Simulation summary

r2SCAN+rVV10 run on amorphous hydrogenated silicon carbide (a-SiC:H) containing 42 at.% hydrogen (Si40C44H60 model), reaction Si-Si + H2S → Si-SH + H-Si of one molecule with one Si-Si bond, at one 2.21 Å bond picked for a low transition state, with the attacked Si bonded to 1 H, 2 C and 1 Si, and the leaving Si to 3 C and 1 Si at angles of 88°, 100° and 115° to the bond, before the molecule comes (remark: the glass is a bond-switching model) finished: q_Bader(attacked Si) = 1.71 e, leaving Si Bader charge = 2.24 e
r2SCAN+rVV10 run on methylated silica glass (SiCOH) with equal numbers of methyl groups and Si atoms (simulation cell Si22C22O33H66), reaction Si-CH3 + CH3OH → Si-OCH3 + CH4 of one molecule with one Si-CH3 bond, before reaction, with the molecule adjacent to one 1.84 Å bond selected for low transition-state energy, the Si under attack bound to 3 O and 1 C, the leaving C to 3 H and 1 Si at 111°, 111° and 112° from the bond (remark: the glass is a bond-switching model) finished: q_Bader(attacked Si) = 3.14 e, leaving C Bader charge = -0.76 e, Bader charge on the O atom of the molecule = -1.19 e, QTAIM charge of the transferred H atom = 0.62 e